First-principles data

At the r2SCAN+rVV10 level, Li8PoTe3 [Pm-3m] shows a cell volume per atom of 23.1 Å^3/atom.
At the r²SCAN level, LaHgO6I [P312] shows a cell volume per atom of 15.0 Å^3/atom.
According to HSE06, MgRh2Ga [Fm-3m] has a cell volume per atom of 13.8 Å^3/atom.
According to LDA, B2NP [P-4m2] has a cell volume per atom of 8.4 Å^3/atom.
According to SCAN+rVV10, ordered Si0.75Ge0.25 [Fm-3m] has a cell volume per atom of 15.1 Å^3/atom.
According to HSE06, Pd7Sn [Fm-3m] has a cell volume per atom of 15.4 Å^3/atom.
According to SevenNet-l3i5 (machine-learned potential), YTlGeI6 [P312] has a cell volume per atom of 45.7 Å^3/atom.
At the GGA-PBEsol level, Mo3B4 [Immm] shows a cell volume per atom of 9.5 Å^3/atom.
According to HISS, HfGeP [P4/nmm] has a cell volume per atom of 17.3 Å^3/atom.
At the HSE06+D3(BJ) level, ordered NbSe1.25S0.25Te0.5 [P1] shows a cell volume per atom of 21.2 Å^3/atom.
According to MACE-MPA-0 (machine-learned potential), HfAg [P2_1/m] has a cell volume per atom of 20.1 Å^3/atom.
At the PET-OMat-S (machine-learned potential) level, ordered GaP0.2As0.6Sb0.2 [R3m] (uniaxially strained by +0.75% along [11-20]) shows a cell volume per atom of 24.5 Å^3/atom.
At the LDA level, ordered CuGaSe1.5Te0.5 [C2] shows a cell volume per atom of 22.4 Å^3/atom.
At the HSE06 level, SbNO [Cc] ((001) in-plane biaxial strain of +0.5%) shows a cell volume per atom of 20.9 Å^3/atom.
At the PET-OMat-S+D3(BJ) (machine-learned potential) level, C2Cl4S2 [P21/c] (at 1.5 GPa) shows a cell volume per atom of 19.8 Å^3/atom.
At the GAM level, ordered Hf2.5Ti0.5Sn [I4/mmm] shows a cell volume per atom of 21.2 Å^3/atom.